{"formula": "CaMgSi2O6 glass", "case": "reaction Ca-O + H2O → Ca-OH + H-O of one molecule with one Ca-O bond, one representative bond of length 2.27 Å between the attacked Ca (bound to 6 O) and the departing O (bound to 1 Si and 2 Ca, at 117° and 135° to the bond)", "xc": "r2SCAN on r2SCAN+rVV10 geometries", "remark": "the same calculation in r2SCAN+rVV10 missed its lab check on reaction energies; a learned potential made the glass; other bonds change too; the search is unsure in glasses with a metal; the attacked bond doesn't fully break", "reaction energy ΔE referenced to the isolated molecule and the bare glass, negative if favorable [eV]": 0.66}
{"formula": "the reaction SiF* + H* → HF* + Si* on Rh(211)", "xc": "r2SCAN+rVV10//rev-vdW-DF2", "remark": "not checked against measurements; the slab's lower magnetic state isn't used", "energy change of the surface reaction, each species adsorbed on its own [eV]": 1.84}
{"formula": "OH-terminated amorphous SiO2 (4.1 OH nm⁻²)", "case": "reaction O-[C3H9Si]* + HfCp2Me2 → O-Hf(C5H5)2Me* + [C3H9Si]Me (HfCp2Me2 = bis(cyclopentadienyl)dimethylhafnium) at a full inhibitor layer of (dimethylamino)trimethylsilane (bound by SiMe3(NMe2) + H* → SiC3H9* + C2H7N; 2.8 per nm²), less one molecule per cell,, 1.45 nm² supercell", "xc": "rev-vdW-DF2//r2SCAN+rVV10", "remark": "not checked against measurements; one patch of a glass that a learned potential made; the slab has a lower form", "ΔE_rxn (separated reactants → adsorbed products) [eV]": 0.04}
{"formula": "CH3C(ads) → CH2C(ads) + H(ads) on the Mo(111) surface", "xc": "optB88-vdW//rev-vdW-DF2", "remark": "not checked against measurements", "energy change of the surface reaction, each species adsorbed on its own [eV]": -0.29}
{"formula": "Cu2O(100) with 5.6 bridging OH/nm² (model of native copper oxide)", "case": "reaction C4H10O3P* + H2O → BuPO3H2 + OH* at a full inhibitor layer of butylphosphonic acid (bound by BuPO3H2 + OH* → PC4H10O3* + H2O; 5.6 per nm²), 1.43 nm² supercell", "xc": "r2SCAN+rVV10", "remark": "this method missed its lab check on layers' densities and losses", "ΔE_rxn (separated reactants → adsorbed products) [eV]": 0.82, "ΔE, separated reactants → separated products [eV]": 1.31, "desorption energy of the gaseous by-product [eV]": 0.49}
{"formula": "Cl loss from adsorbed Mo(NH)(OH)Cl2 to give Mo(NH)(OH)Cl* and Cl* on β-Mo2N(001) with Mo/N termination", "xc": "rev-vdW-DF2", "remark": "this method puts whole depositions too far uphill; the program warned about an electronic state", "energy change of the surface reaction, each species adsorbed on its own [eV]": 0.22}
{"formula": "reaction Al(acac)(CH3)2* → Al(acac)(CH3)* + CH3* on Al/Sc-terminated Al3Sc(111)", "case": "acac: acetylacetonate", "xc": "rev-vdW-DF2", "remark": "this method puts whole depositions too far uphill", "energy change of the surface reaction, each species adsorbed on its own [eV]": -0.04}
{"formula": "AlH3(N(CH3)3)* → AlH2(N(CH3)3)* + H* on Ru(0001)", "xc": "r2SCAN+rVV10//rev-vdW-DF2", "remark": "this method puts whole depositions too far uphill", "energy change of the surface reaction, each species adsorbed on its own [eV]": 0.00}
{"formula": "bare TiN(100)", "case": "reaction [C6H6N]* + MoOCl4 → Cl* + [C6H6N]MoOCl3 at a full inhibitor layer of aniline (bound by aniline → C6H6N* + ½ H2; 4.5 per nm²), 1.78 nm² cell", "xc": "optB88-vdW//r2SCAN+rVV10", "remark": "not checked against measurements; other bonds change too", "ΔE_rxn (separated reactants → adsorbed products) [eV]": -0.93, "ΔE, separated reactants → separated products [eV]": 0.13}
{"formula": "the reaction CuI* + Si(CH3)3* → Cu* + SiI(CH3)3* on Cu(111)", "xc": "optB88-vdW//rev-vdW-DF2", "remark": "this method puts whole depositions too far uphill", "energy change of the surface reaction, each species adsorbed on its own [eV]": 0.62}
{"formula": "the reaction SiHF* → SiH* + F* on Mo/Si-terminated tetragonal MoSi2(110)", "xc": "optB88-vdW//rev-vdW-DF2", "remark": "not checked against measurements", "energy change of the surface reaction, each species adsorbed on its own [eV]": 0.24}
{"formula": "the reaction Ti(CH3)Cp2* → Ti(CH3)(Cp)* + (Cp)* on Al-terminated Al3Ti(110)", "xc": "rev-vdW-DF2", "remark": "this method puts whole depositions too far uphill", "energy change of the surface reaction, each species adsorbed on its own [eV]": -0.10}
{"formula": "CH2CH* → CH2* + CH* reaction on nickel-terminated δ-Ni2Si(100) (axes b < a < c)", "xc": "RPBE//rev-vdW-DF2", "remark": "not checked against measurements", "energy change of the surface reaction, each species adsorbed on its own [eV]": 0.92}
{"formula": "COOH* dissociation into CO2* and H* on the Si-terminated C49-TiSi2(021) surface (a < c < b)", "xc": "RPBE//rev-vdW-DF2", "remark": "not checked against measurements", "energy change of the surface reaction, each species adsorbed on its own [eV]": -0.10}
{"formula": "reaction Al(C2H5)2(acac)* → Al(C2H5)(acac)* + C2H5* on Al/Rh-terminated RhAl(110)", "case": "acac: acetylacetonate", "xc": "r2SCAN+rVV10//rev-vdW-DF2", "remark": "this method puts whole depositions too far uphill", "energy change of the surface reaction, each species adsorbed on its own [eV]": -0.36}
{"formula": "*SiBrCl3 → *SiBrCl2 + *Cl on t-WSi2(112) (tetragonal phase, Si-terminated)", "xc": "rev-vdW-DF2", "remark": "not checked against measurements", "energy change of the surface reaction, each species adsorbed on its own [eV]": -1.55}